CrSbS2 [P21/m] by r2SCAN -> absolute local spin moment on Cr including SOC 2.66 Bohr magnetons
monoclinic thallium silver chromium chloride TlAg<sub>2</sub>CrCl<sub>8</sub> [P2/m] by r2SCAN+U+rVV10 -> absolute local spin moment on Cr including SOC 2.75 Bohr magnetons
rhombohedral CmSb<sub>5</sub>O<sub>12</sub> [R-3m] by r2SCAN -> absolute local spin moment on curium including SOC 6.52 Bohr magnetons, net spin moment μ<sub>S</sub> from a spin-orbit calculation 6.84 μB per formula unit
rhombohedral Mn<sub>2</sub>Te<sub>2</sub>Se [R-3m] by r2SCAN+rVV10 -> absolute local spin moment on Mn including SOC 4.09 Bohr magnetons, absolute local spin moment on Te including SOC 0.18 Bohr magnetons, net spin moment μ<sub>S</sub> from a spin-orbit calculation 8.04 μB per formula unit
monoclinic cesium cadmium neptunium iodide CsCdNpI<sub>6</sub> [C2] by r2SCAN+U -> absolute local spin moment on Np including SOC 3.74 Bohr magnetons, net spin moment μ<sub>S</sub> from a spin-orbit calculation 3.89 μB per formula unit
RbCePo2 [P63/mmc] by r2SCAN+rVV10 -> absolute local spin moment on Ce including SOC 1.06 Bohr magnetons
monoclinic strontium copper iridium oxide SrCuIrO<sub>5</sub> [C2/c] by r2SCAN+U -> absolute local spin moment on Cu including SOC 0.60 Bohr magnetons, absolute local spin moment on Ir including SOC 0.92 Bohr magnetons
Hf3Zr3VBi2 [P-62m] by r2SCAN -> absolute local spin moment on V including SOC 0.85 Bohr magnetons, net spin moment μ<sub>S</sub> from a spin-orbit calculation 1.07 μB per formula unit
Rb2YNpS4 [P2/m] by r2SCAN+rVV10 -> absolute local spin moment on Np including SOC 3.47 Bohr magnetons
TlRhVCl6 [P312] by r2SCAN+U+rVV10 -> absolute local spin moment on V including SOC 2.43 Bohr magnetons, net spin moment μ<sub>S</sub> from a spin-orbit calculation 3.00 μB per formula unit
tetragonal URhGa<sub>5</sub> intermetallic [P4/mmm] by r2SCAN -> absolute local spin moment on U including SOC 2.07 Bohr magnetons
trigonal cesium rubidium plutonium bromide CsRbPuBr<sub>6</sub> [P-31c] by r2SCAN+rVV10 -> absolute local spin moment on Pu including SOC 3.81 Bohr magnetons, net spin moment μ<sub>S</sub> from a spin-orbit calculation 3.86 μB per formula unit
tetragonal cerium lead hydride Ce<sub>2</sub>PbH<sub>2</sub> [I4/mmm] by r2SCAN -> absolute local spin moment on Ce including SOC 0.93 Bohr magnetons
monoclinic Ag<sub>3</sub>NpI<sub>2</sub>Br<sub>6</sub> [C2/m] by r2SCAN+U -> absolute local spin moment on Np including SOC 2.86 Bohr magnetons
orthorhombic Cs<sub>5</sub>Am<sub>2</sub>S<sub>4</sub>AtCl<sub>8</sub> [Immm] by r2SCAN+rVV10 -> absolute local spin moment on Am including SOC 5.31 Bohr magnetons, absolute local spin moment on S including SOC 0.16 Bohr magnetons
tetragonal lead plutonium telluride Pb<sub>4</sub>PuTe<sub>5</sub> [I4/mmm] by r2SCAN+rVV10 -> absolute local spin moment on Pu including SOC 5.19 Bohr magnetons, net spin moment μ<sub>S</sub> from a spin-orbit calculation 5.56 μB per formula unit
Tl2VBr6 [C2/m] by r2SCAN+U+rVV10 -> absolute local spin moment on V including SOC 1.11 Bohr magnetons, net spin moment μ<sub>S</sub> from a spin-orbit calculation 1.00 μB per formula unit
ULi2K2Te4 [#12] by r2SCAN+rVV10 -> absolute local spin moment on U including SOC 2.00 Bohr magnetons
tetragonal TaNbVRh intermetallic [P4mm] by r2SCAN -> absolute local spin moment on V including SOC 0.43 Bohr magnetons, net spin moment μ<sub>S</sub> from a spin-orbit calculation 0.32 μB per formula unit
monoclinic sodium neptunium molybdenum oxide Na<sub>2</sub>NpMoO<sub>6</sub> [P2<sub>1</sub>/c] by r2SCAN -> absolute local spin moment on Np including SOC 2.26 Bohr magnetons
orthorhombic barium indium rhenium oxide Ba<sub>4</sub>InReO<sub>8</sub> [Cmmm] by r2SCAN -> absolute local spin moment on Re including SOC 0.86 Bohr magnetons
cubic Ti<sub>6</sub>PdAu intermetallic [Pm-3] by r2SCAN -> absolute local spin moment on Ti including SOC 0.32 Bohr magnetons
orthorhombic manganese thorium selenide MnThSe<sub>3</sub> [Cmcm] by r2SCAN -> absolute local spin moment on Mn including SOC 4.32 Bohr magnetons
tetragonal Cs<sub>2</sub>PuI<sub>5</sub>Cl [I4mm] by r2SCAN+rVV10 -> absolute local spin moment on Pu including SOC 3.84 Bohr magnetons, net spin moment μ<sub>S</sub> from a spin-orbit calculation 3.92 μB per formula unit
hexagonal CeAuSn intermetallic [P6<sub>3</sub>mc] by r2SCAN -> absolute local spin moment on Ce including SOC 1.02 Bohr magnetons
Mg2RhIrO6 [R3] by r2SCAN -> absolute local spin moment on Rh including SOC 0.23 Bohr magnetons, absolute local spin moment on Ir including SOC 0.56 Bohr magnetons, net spin moment μ<sub>S</sub> from a spin-orbit calculation 1.66 μB per formula unit
KSrPuBr6 [P-31c] by r2SCAN+U -> absolute local spin moment on Pu including SOC 4.65 Bohr magnetons, net spin moment μ<sub>S</sub> from a spin-orbit calculation 4.86 μB per formula unit
trigonal cerium nickel uranium oxide CeNiUO<sub>6</sub> [P-31c] by r2SCAN+U -> absolute local spin moment on Ni including SOC 1.67 Bohr magnetons, net spin moment μ<sub>S</sub> from a spin-orbit calculation 2.00 μB per formula unit
trigonal Ce<sub>2</sub>PICl [P3m1] by r2SCAN+rVV10 -> absolute local spin moment on Ce including SOC 0.98 Bohr magnetons
tetragonal Sc<sub>2</sub>HfZr<sub>4</sub>Ti intermetallic [P4/mmm] by r2SCAN -> absolute local spin moment on Ti including SOC 1.12 Bohr magnetons
CsPdPuCl6 [P312] by r2SCAN+U -> absolute local spin moment on Pd including SOC 1.23 Bohr magnetons, absolute local spin moment on Pu including SOC 4.52 Bohr magnetons, net spin moment μ<sub>S</sub> from a spin-orbit calculation 2.86 μB per formula unit
monoclinic Rb<sub>2</sub>K<sub>3</sub>TeO<sub>6</sub> [C2/m] by r2SCAN -> absolute local spin moment on O including SOC 0.15 Bohr magnetons, net spin moment μ<sub>S</sub> from a spin-orbit calculation 1.00 μB per formula unit